second intermediate in the aqueous cleavage of the Si-O bond of Si(NH2)(OH)2-OSiH3 (a cluster model of silicon oxynitride) by H3PO4 with H3O⁺, 3 further explicit waters, etchant at 1 mol/L, its parts already together, associative path; at this point: adduct
functional: ωB97M-V/SMD//B3LYP-D4
Wiberg bond index (WBI) for the Si-O bond to the departing group: 0.61
intrinsic atomic orbital (IAO) charge on the Si center: 1.82 e
IAO charge on the leaving O: -1.04 e